DFT results

Q: What does r2SCAN with HSE06 band edges give for an YC2 contact to c-BN(110) (remark: this method failed its lab check)?
A: The electron injection barrier is 2.54 eV and the hole injection barrier is 3.25 eV.

Task: estimate the r2SCAN with HSE06 band edges result for a V3Pt contact to ZnS(110) (remark: this method failed its lab check).
Answer: electron injection barrier 1.04 eV and hole injection barrier 2.32 eV

Q: What does r2SCAN+rVV10 with HSE06 band edges give for FeP2(010) with a Pt3Ge2(001) overlayer (remark: this method failed a lab check: a barrier's change between two metals on one substrate)?
A: The electron injection barrier is 0.33 eV and the hole injection barrier is 1.28 eV.

Q: What does r2SCAN with HSE06 band edges give for a Ru contact to β-Ga2O3(001) (remark: this method failed its lab check)?
A: The electron injection barrier is 0.86 eV and the hole injection barrier is 3.33 eV.

Task: estimate the r2SCAN+rVV10 with HSE06 band edges result for P63/mcm Ti5Si3(10-10) on Cmc21 BaZnF4(010) (remark: this method failed a lab check: a barrier's change between two metals on one substrate).
Answer: electron injection barrier 0.33 eV and hole injection barrier 6.84 eV

Q: What does HSE06 give for Si_Ga at the Pt(110)/β-Ga2O3(100) interface (areal density 1.89 × 10¹⁴ cm⁻²) (remark: a lone dopant may differ; an idealized interface; the same calculation in r2SCAN failed its lab check on Si and Ge)?
A: The electron injection barrier at the contact is 0.50 eV and the hole Schottky barrier height is 3.69 eV.

Task: estimate the r2SCAN+rVV10 with HSE06 band edges result for Xe(100) with a NiSi(111) overlayer (remark: this method failed a lab check: a barrier's change between two metals on one substrate).
Answer: electron injection barrier 3.20 eV and hole injection barrier 3.77 eV

Q: What does r2SCAN with HSE06 band edges give for a RhPb2 contact to AlGaAs2(001) (remark: this method failed its lab check)?
A: The electron injection barrier is 1.04 eV and the hole injection barrier is 0.70 eV.

Task: estimate the r2SCAN with HSE06 band edges result for RuZn3 on CdZnTe2(001) (remark: this method failed its lab check).
Answer: electron injection barrier 0.55 eV and hole injection barrier 0.93 eV

Q: What does r2SCAN+rVV10 with HSE06 band edges give for Sb2AsS2(20-1) with a Sb(0001) overlayer (remark: this method failed a lab check: a barrier's change between two metals on one substrate)?
A: The electron injection barrier is 0.50 eV and the hole injection barrier is 0.10 eV.

Task: estimate the r2SCAN+rVV10 with HSE06 band edges result for Al3Sc(111) on MgF2(110) (rutile structure).
Answer: electron injection barrier 2.26 eV

Q: What does r2SCAN with HSE06 band edges give for a Ru2Si contact to Si(111), with interfacial O (remark: this method failed its lab check)?
A: The electron injection barrier is 0.67 eV and the hole injection barrier is 0.45 eV.

Q: What does r2SCAN+rVV10 with HSE06 band edges give for ML WSe2 on a TiN(100) electrode (remark: this method failed a lab check: a barrier's change between two contacts, against spectra)?
A: The electron injection barrier is 0.186 eV and the hole injection barrier is 1.564 eV.

Q: What does r2SCAN+rVV10 with HSE06 band edges give for ML ZrS2 on a Pd(111) electrode (remark: this method failed a lab check: a barrier's change between two contacts, against spectra)?
A: The electron injection barrier is 0.598 eV and the hole injection barrier is 1.388 eV.

Q: What does r2SCAN with hybrid band edges give for B0.7Al0.3O1.5/4H-SiC (remark: a learned potential made the glass; this method failed a lab check: barrier for electrons)?
A: The conduction band offset (CBO, the insulator minus the semiconductor) is 2.693 eV.